DFT results

GaAl3Se6 in No. 8 (-1.5% biaxial strain parallel to (001)) was studied in HSE06 hybrid DFT, where its lattice parameter a equals 12.99 angstrom, its cell length b equals 6.978 angstrom, its lattice parameter c equals 7.114 angstrom, its volumetric mass density equals 3.791 g cm⁻³, its average nearest-neighbour interatomic distance equals 2.366 angstrom and its d_min(Se–first shell) equals 2.332 angstrom.